Rb₂VO₃ in Cmcm by Boltzmann equation in r²SCAN+U -> proportion of κ_lat due to intermode phonon tunnelling at 300 K (Boltzmann transport, r²SCAN+U) 7.52 %, mean phonon Γ/ω at 300 K (r2SCAN+U BTE) 2.97 %
Mn3O4 in I41/amd by Boltzmann equation in r²SCAN+U -> proportion of κ_lat due to intermode phonon tunnelling at 300 K (Boltzmann transport, r²SCAN+U) 3.84 %, mean relative phonon linewidth at 300 K (r2SCAN+U) 1.5 %
GaAsO₄ in C222₁ by DFT (r2SCAN) -> magnetic moment 0.00 μB per atom
Na₈Cd in I4/mmm, (101) slab by r²SCAN+rVV10 -> surface formation energy 0.30 J/m^2